DFT results

When cubic AuInPd (space group F-43m, no. 216) is calculated with r²SCAN, the volume per atom is 20.8 Å^3/atom.